Simulation summary

[r2SCAN] intermetallic Sc₆Ru₅Ir (space group Immm): unscreened plasma energy of free electrons = 7.01 eV, least unscreened plasma energy over polarisations = 6.85 eV, lowest plasmon = 11.33 eV, sunlight absorbed by an opaque piece = 40 %, daylight through a 10 nm film = 35 %, width of hyperbolic range = 0.00 eV